Computed values

crystal & space group & case & method & result \\
\hline
TaSi$_2$C$_3$ & P3m1 & -1.5% uniaxial strain along [0001] & PET-OMAD-S (machine-learned potential) & atomic volume 11.5 A^3/atom \\
TiGa & P4/nmm & - & DFT-LDA & computed electronic band gap 0.00 eV \\